Computed values

Compound; Theory; Energy relative to the P63mc phase [meV/atom]
21R-SiC; DFT-PBEsol; -0.64